First-principles data

Crystal	System	Theory	Remark	C_Q(¹⁷O) [MHz]
amorphous InGaZnO4	O atom (bonded to 1 In and 3 Zn; 3.10 Å from the defect) at interstitial H (charge -1; as H on metal; nearest metals Zn at 1.6 Å, Zn at 1.8 Å, In at 2.7 Å, In at 2.7 Å and Zn at 3.2 Å)	LAK on r²SCAN geometries	such values missed their lab check; a learned potential made the glass; usually not the lowest form at this charge; includes a lasting rearrangement of the glass	1.15